film of crystalline Al3Ta on ZrO2, with 7 O/nm² at the interface | r²SCAN with HSE06 band edges (remark: a learned potential made the glass; doubtful) | p-type Schottky barrier height 4.243 eV
Fm-3m LiBr(100) on I-4 ZnGa2Te4(100) | r²SCAN+rVV10 | work of separation 0.12 J m⁻² | minimum interfacial distance 3.68 Å | interface dipole Δ 0.11 eV
bilayer MgPTe3 | r²SCAN+rVV10 (remark: this method failed a lab check: work of separation) | work of separation 0.253 J m⁻²
crystalline Au3Ni on amorphous HfO2 with 4.5 O/nm² between them | DFT (r2SCAN) (remark: a learned potential made the glass) | work function of the separated electrode 6.510 eV | W_sep (unrelaxed) 2.738 J m⁻²